DFT results

## Mn2SbBr (P3m1, trigonal)
hybrid DFT (HSE06) results
theoretical Eg: 0.00 eV

## Sc2InAlO6 (R3, rhombohedral), (0001) in-plane biaxial strain of +2%
mBJ results
theoretical Eg: 5.52 eV

## AgLi2N (P4/mmm, tetragonal)
MS2 results
theoretical Eg: 0.40 eV

## B2NAs (P-4m2, tetragonal), (110) in-plane biaxial strain of -1%
hybrid DFT (HSE06) results
theoretical Eg: 0.82 eV

## ordered ZnS0.5Se0.5 (P-4m2, tetragonal)
HSE06@PBE results
theoretical Eg: 2.74 eV

## GaAl2B2N5 (Cm, monoclinic), +2% [001] uniaxial strain, lateral dimensions fixed
DFT-PBEsol results
theoretical Eg: 2.79 eV

## Hf2SSe3, sheet
HSEsol results
theoretical Eg: 1.37 eV

## ordered Cd0.875Zn0.125S (P3m1, trigonal)
DFT-PBEsol results
theoretical Eg: 1.11 eV